Within DFT (PBEsol), hexagonal TaZrSi in P-62m is found to have a mean density of states in a window of roughly ±0.4 eV centred on EF of 0.770 states/eV per atom.
Within DFT (PBEsol), the (110) face of orthorhombic PdPtMo in Imm2 (11.2 Å thick film) is found to have a mean density of states in a window of roughly ±0.2 eV centred on EF of 0.871 states/eV per atom.
tetragonal AlGaAu2Ba in P4/nmm was studied in MACE-MPA-0 (machine-learned potential), where its lowest ω_opt(Γ) (< 0 if imaginary) equals 24.30 cm⁻¹.
TiSnS2Se2 in Cm was studied in DFT (r2SCAN), where its lattice parameter a equals 12.88 Å, its unit cell dimension b equals 7.140 Å and its lattice parameter c equals 7.535 Å.